compound & symmetry & case & method & remark & result & expt. \\
\hline
intermetallic SrLaCo & Cmcm, no. 63 & - & r2SCAN+rVV10 & - & density of electronic states g(E) within roughly 0.4 eV on either side of the Fermi level 1.208 states/eV per atom & - \\
intermetallic Ta$_3$Au & P4/mmm, no. 123 & - & DFT (PBEsol) & - & density of electronic states g(E) within roughly 0.4 eV on either side of the Fermi level 0.875 states/eV per atom & - \\
intermetallic Ta$_2$Zn$_3$Pt$_3$ & Pmm2, no. 25 & 1 + 1 superlattice & AM05 & - & density of electronic states g(E) within roughly 0.4 eV on either side of the Fermi level 0.526 states/eV per atom & - \\
MnTe (manganese telluride) & Fm$\bar{3}$m, no. 225 & - & DFT (r2SCAN) & not the ground state & density of electronic states g(E) within roughly 0.4 eV on either side of the Fermi level 0.402 states/eV per atom; electron spin polarization in an energy window around E$_F$ -2.75 %; maximum site-projected spin moment 4.328 μB & MnTe (NiAs type, P63/mmc): ordered moment = 5 μB (for Mn) \\
intermetallic V$_2$MnAl & P4$_2$/mmc, no. 131 & - & DFT (LDA) & - & density of electronic states g(E) within roughly 0.4 eV on either side of the Fermi level 0.853 states/eV per atom & - \\
HfTaSi (hafnium tantalum silicide) & Ima2, no. 46 & - & DFT (LDA) & - & density of electronic states g(E) within roughly 0.4 eV on either side of the Fermi level 0.525 states/eV per atom & - \\
BaGe2 & P-3m1 & - & hybrid DFT (HSE06) & - & density of electronic states g(E) within roughly 0.4 eV on either side of the Fermi level 0.104 states/eV per atom & - \\
NbTaSe$_2$S$_2$ & Pm, no. 6 & 2 + 2 superlattice & r2SCAN+D3(BJ) & - & density of electronic states g(E) within roughly 0.4 eV on either side of the Fermi level 0.482 states/eV per atom & - \\
B2 AlRh & Pm$\bar{3}$m, no. 221 & - & vdW-DF-cx & - & density of electronic states g(E) within roughly 0.4 eV on either side of the Fermi level 0.352 states/eV per atom & - \\
TaNb3Co2Ni2 & I4mm & 1 + 1 superlattice & r2SCAN+rVV10 & - & density of electronic states g(E) within roughly 0.4 eV on either side of the Fermi level 0.819 states/eV per atom & - \\
CoNiAlSi2 & P2/c & 2 + 2 superlattice & DFT (PBEsol) & - & density of electronic states g(E) within roughly 0.4 eV on either side of the Fermi level 0.228 states/eV per atom & - \\
intermetallic FePd$_2$Ag & P4/mmm, no. 123 & - & WC & - & density of electronic states g(E) within roughly 0.4 eV on either side of the Fermi level 0.706 states/eV per atom; electron spin polarization in an energy window around E$_F$ -51.15 %; maximum site-projected spin moment 2.943 μB; magnetocrystalline anisotropy energy (MAE, easy axis positive) -0.043 meV/atom; K$_u$ -0.479 MJ/m³; orbital part of the moment on the most strongly magnetic element 0.076 μB & - \\